- Sc<sub>2</sub>IrInO<sub>8</sub> (Cmmm, no. 65), neutral O vacancy (V<sub>O</sub>) (next to 1 In, 1 Ir and 1 Sc), 24-atom cell, from the pure elements: r2SCAN meta-GGA formation energy 1.9 eV
- In<sub>3</sub>Ga<sub>3</sub>Al<sub>2</sub>Sb<sub>8</sub> (Cm, no. 8), neutral Ga vacancy (V<sub>Ga</sub>) (site 1 of 3), 48-atom cell, from the pure elements: DFT (PBEsol) (remark: doubtful) formation energy 1.7 eV
- Y3O (P6322), neutral C interstitial, 24-atom cell, Y-rich: MACE-MPA-0 (machine-learned potential) formation energy -0.9 eV
- Ga<sub>5</sub>Al<sub>3</sub>N<sub>4</sub>P<sub>4</sub> (R3m, no. 160), neutral P vacancy (V<sub>P</sub>) (next to 1 Al and 3 Ga), 48-atom cell, from the pure elements: r2SCAN meta-GGA formation energy 2.0 eV
- Sr5InGa5 (P-6m2), neutral He interstitial, 33-atom cell, from the pure elements: PET-OMat-S (machine-learned potential) formation energy 0.5 eV
- TiSn<sub>2</sub> (Fddd, no. 70), neutral Ti vacancy (V<sub>Ti</sub>), 36-atom cell, Ti-rich: MACE-MPA-0 (machine-learned potential) formation energy 1.7 eV
- ZrSnTe4 (Imma), neutral Sn-on-Te antisite (next to 1 Sn and 2 Zr), 24-atom cell, from the pure elements: r2SCAN-L (remark: doubtful: it includes the strain energy of another functional's geometry) formation energy 0.8 eV
- Ag<sub>5</sub>Al (P4/mmm, no. 123), neutral Ag antisite on the Al site (Ag<sub>Al</sub>), 24-atom cell, Ag-rich: rVV10 (remark: doubtful: it includes the strain energy of another functional's geometry) formation energy 0.2 eV
- Ca<sub>3</sub>Mg<sub>2</sub>Al (Cmmm, no. 65), neutral Ca vacancy (V<sub>Ca</sub>) (next to 3 Al, 6 Ca and 5 Mg), 36-atom cell, from the pure elements: DFT-LDA (remark: doubtful: it includes the strain energy of another functional's geometry) formation energy 1.7 eV
- V<sub>2</sub>CoGa (P4/mmm, no. 123), neutral Ga vacancy (Vac<sub>Ga</sub>), 32-atom cell, from the pure elements: HSE06 hybrid DFT (remark: doubtful: it includes the strain energy of another functional's geometry) formation energy 3.3 eV
- Ga3AlNAs3 (Pmm2), neutral Ga-on-Al antisite, 32-atom cell, from the pure elements: r2SCAN+D3(BJ) formation energy 1.0 eV
- Ca<sub>2</sub>Pt<sub>3</sub>PdSi<sub>4</sub> (C222, no. 21), neutral Pt vacancy (V<sub>Pt</sub>) (5-fold site), 30-atom cell, from the pure elements: r2SCAN meta-GGA (remark: doubtful) formation energy 3.4 eV
- PtAu (P4/nmm, no. 129), neutral Pt antisite on the Au site (Pt<sub>Au</sub>), 36-atom cell, Pt-rich: PET-OMAD-S (machine-learned potential) formation energy 0.2 eV
- Si<sub>11</sub>C<sub>3</sub> (Cm, no. 8), neutral H interstitial (H<sub>i</sub>), 42-atom cell, C-rich: DFT (PBEsol) formation energy 0.2 eV
- In<sub>8</sub>Te<sub>4</sub>Se<sub>3</sub>S (Pm, no. 6), neutral In vacancy (V<sub>In</sub>) (site 6 of 8), 32-atom cell, from the pure elements: HSE06+D3(BJ) (remark: doubtful: it includes the strain energy of another functional's geometry) formation energy 3.5 eV
- Y3Rh8Ga (Cm), neutral Rh vacancy (site 1 of 4), 36-atom cell, from the pure elements: HSE06 hybrid DFT (remark: doubtful: it includes the strain energy of another functional's geometry) formation energy 1.3 eV
- W4STe7 (P3m1), neutral Te vacancy (site 7 of 7), 36-atom cell, from the pure elements: DFT (PBEsol) (remark: doubtful: it includes the strain energy of another functional's geometry) formation energy 2.5 eV
- In3AlAs3Sb (Pmm2), neutral In vacancy (next to 3 As and 1 Sb), 32-atom cell, from the pure elements: r2SCAN meta-GGA formation energy 3.6 eV
- TiTaNi2Si2 (Amm2), neutral Ti vacancy, 24-atom cell, from the pure elements: DFT (PBEsol) formation energy 2.9 eV
- MnAu<sub>7</sub> (I4/mmm, no. 139), neutral Mn self-interstitial (Mn<sub>i</sub>), 32-atom cell, Au-rich: PET-OMat-S (machine-learned potential) formation energy 1.8 eV
- Ti<sub>2</sub>PdN (R-3m, no. 166), neutral Pd vacancy (V<sub>Pd</sub>), 28-atom cell, from the pure elements: DFT (PBEsol) formation energy 2.9 eV
- La<sub>3</sub>YO<sub>6</sub> (P-6m2, no. 187), neutral Y antisite on the La site (Y<sub>La</sub>) (site 2 of 3), 30-atom cell, from the pure elements: r2SCAN meta-GGA formation energy -0.1 eV
- Ti5Pd3 (P4/mmm), neutral Pd-on-Ti antisite (site 2 of 3), 32-atom cell, Ti-rich: r2SCAN+SOC formation energy 1.5 eV
- Zn<sub>7</sub>S<sub>5</sub>Te<sub>2</sub> (Cm, no. 8), neutral Zn vacancy (V<sub>Zn</sub>) (site 3 of 7), 28-atom cell, from the pure elements: DFT (PBEsol) (remark: doubtful: it relaxed to a cell whose proportions differ from the given one's by over 8%) formation energy 2.8 eV
- Ag<sub>2</sub>CuTiS<sub>4</sub> (I-42m, no. 121), neutral Ti vacancy (V<sub>Ti</sub>), 40-atom cell, from the pure elements: SOGGA (remark: doubtful: it includes the strain energy of another functional's geometry) formation energy 6.5 eV
- CdZn<sub>3</sub>S<sub>4</sub> (Cm, no. 8), neutral S vacancy (V<sub>S</sub>) (site 1 of 4), 32-atom cell, from the pure elements: optB86b-vdW (remark: doubtful: it includes the strain energy of another functional's geometry) formation energy 3.2 eV
- CrCoB (Fmmm, no. 69), neutral Co antisite on the Cr site (Co<sub>Cr</sub>), 36-atom cell, from the pure elements: DFT (PBEsol) formation energy 0.1 eV
- CaHf<sub>3</sub>N<sub>4</sub> (P6<sub>3</sub>/mmc, no. 194), neutral Ca vacancy (V<sub>Ca</sub>), 48-atom cell, from the pure elements: r2SCAN+SOC (remark: doubtful: it includes the strain energy of another functional's geometry) formation energy 1.8 eV
- In<sub>3</sub>Al<sub>2</sub>P<sub>5</sub> (Cm, no. 8), neutral In vacancy (V<sub>In</sub>) (site 2 of 3), 30-atom cell, from the pure elements: DFT (PBEsol) (remark: doubtful) formation energy 4.4 eV
- Co3Sn2 (R-3m), neutral Sn vacancy (6-fold site), 30-atom cell, Co-rich: MACE-MPA-0 (machine-learned potential) formation energy 1.9 eV
- La<sub>3</sub>Fe<sub>2</sub>Cu<sub>2</sub>Si<sub>4</sub> (Immm, no. 71), neutral Cu antisite on the La site (Cu<sub>La</sub>) (15-fold site), 33-atom cell, from the pure elements: SevenNet-l3i5 (machine-learned potential) formation energy 2.9 eV
- LaOs<sub>2</sub>B<sub>2</sub> (Fddd, no. 70), neutral La antisite on the Os site (La<sub>Os</sub>), 30-atom cell, from the pure elements: r2SCAN+SOC (remark: doubtful: it includes the strain energy of another functional's geometry) formation energy 2.0 eV